| Formula | Space group | Functional | me* [m0] |
|---|---|---|---|
| orthorhombic TeF4 | P2_12_12_1, No. 19 | r2SCAN+rVV10 | 1.60 |
| orthorhombic BaNdFe2O5 | Pmma, No. 51 | r2SCAN+U | 1.10 |
| ScSeCl | P42/mmc | r2SCAN+rVV10 | 0.62 |
| orthorhombic Pa2VO6 | Pnnm, No. 58 | DFT (r2SCAN) | 19.00 |
| triclinic C8H12Br2N5ORe | P-1, No. 2 | r2SCAN+rVV10 | 15.00 |
| monoclinic K2PmBiSe4 | P2/m, No. 10 | r2SCAN+rVV10 | 0.37 |
| monoclinic Pb3(SeO3)2I2 | C2/c, No. 15 | DFT (r2SCAN) | 0.54 |
| monoclinic LaS2Br2 | C2/m, No. 12 | r2SCAN+rVV10 | 9.10 |
| monoclinic CaMo(PO4)2 | C2/m, No. 12 | r2SCAN+U | 16.00 |
| monoclinic SrAgF4 | C2/m, No. 12 | DFT (r2SCAN) | 21.00 |
| orthorhombic Cs4ZnBi2 | C222_1, No. 20 | r2SCAN+rVV10 | 0.21 |
| Cs3Pb2PaO6 | P-3m1 | DFT (r2SCAN) | 2.00 |
| rhombohedral Li2AgInCl6 | R3, No. 146 | DFT (r2SCAN) | 0.57 |
| Li2CePrO2Te2 | P4mm | DFT (r2SCAN) | 9.90 |
| Na2LaReN4 | Pmn21 | DFT (r2SCAN) | 2.40 |
| CsLi2I2Cl | Cmcm | r2SCAN+rVV10 | 0.40 |